* CrGe2 in Pnma, (001) surface, 8.2 Å film: HSE12 net magnetic moment μ 0.98 μB/atom